Calculated properties

Dion–Jacobson layered perovskite CsSr2Nb3O10, neutral oxygen monovacancy (V_O) (5-fold site), 32-atom cell, from the pure elements / hybrid DFT (HSE06) (remark: doubtful: it includes the strain energy of another functional's geometry) / energy of formation 5.76 eV
CrAu3 (space group I4/mmm), neutral gold monovacancy (V_Au) (site 2 of 2), 32-atom cell, Au-rich / DFT (PBEsol) (remark: doubtful) / energy of formation 1.10 eV
Sc2MnPd9 (space group P4/mmm), neutral interstitial oxygen (O_i), 24-atom cell, from the pure elements / hybrid DFT (HSE06) (remark: doubtful: it includes the strain energy of another functional's geometry) / energy of formation -0.46 eV
Ca3LaPt8 (space group P3m1), neutral platinum monovacancy (V_Pt) (site 1 of 4), 36-atom cell, from the pure elements / DFT (PBEsol) / energy of formation 1.59 eV
Mg3AlB8 (space group P6/mmm), neutral interstitial hydrogen (H_i), 48-atom cell, from the pure elements / PBEsol+D3 (remark: doubtful: it includes the strain energy of another functional's geometry) / energy of formation 0.52 eV
CsH (caesium hydride) (space group P-6m2), neutral hydrogen monovacancy (V_H), 36-atom cell, Cs-rich / PET-OMat-S+D3(BJ) (machine-learned potential) / energy of formation 0.29 eV
Pd9AgBi2 (space group P4/mmm), neutral interstitial oxygen (O_i), 24-atom cell, from the pure elements / hybrid DFT (HSE06) (remark: doubtful: it includes the strain energy of another functional's geometry) / energy of formation 1.60 eV
Cu2HgSnSe3Te (space group Cm), neutral Hg-on-Sn antisite, 32-atom cell, from the pure elements / optPBE-vdW (remark: doubtful: it includes the strain energy of another functional's geometry) / energy of formation 0.96 eV
MgRh4Zn2Ge (space group P4/mmm), neutral germanium monovacancy (V_Ge), 32-atom cell, from the pure elements / DFT (PBEsol) / energy of formation 4.22 eV
InAl7PAs7 (space group Cm), neutral P-on-As antisite (site 2 of 5), 32-atom cell, from the pure elements / SevenNet-l3i5 (machine-learned potential) / energy of formation -0.22 eV
Au4AgCu2 (space group Pbam), neutral Cu-on-Au antisite (11-fold site), 28-atom cell, from the pure elements / DFT (PBEsol) / energy of formation 0.36 eV
CoAl6Ge2 (space group P31m), neutral germanium monovacancy (V_Ge), 27-atom cell, from the pure elements / PET-OMAD-S (machine-learned potential) / energy of formation 1.21 eV